Simulation summary

reaction SiH$_{3}$CH$_{3}$* → CH$_{3}$* + SiH$_{3}$* on Si-terminated tetragonal MoSi$_{2}$(112) precovered with 12.1 O per nm², supercell area of 1.24 nm²
functional: rev-vdW-DF2
remark: not checked against measurements; the surface itself rearranges; the layer rearranges into a higher form than its reference, and a lower one may exist; the layer has a lower arrangement that the search missed; may include a further rebuilding of the surface
reaction energy with each species adsorbed separately: -0.58 eV